Calculated properties

Q: What does DFT-r2SCAN give for Li3BiO4 (space group P42/mnm)?
A: The band gap pressure coefficient is 35.5 meV/GPa, the theoretical dE_g/d ln V is -3.15 eV, the theoretical direct band gap deformation potential ∂E_g,dir/∂ln V is -2.65 eV and the bulk modulus under hydrostatic loading is 88.7 GPa.

Task: estimate the r2SCAN+U result for Sn2MnSr2O8 (space group C2/m).
Answer: band gap pressure coefficient 41.2 meV/GPa, theoretical dE_g/d ln V -4.70 eV, theoretical direct band gap deformation potential ∂E_g,dir/∂ln V -4.83 eV, d(log moment)/d(log volume) 0.45 and bulk modulus under hydrostatic loading 114 GPa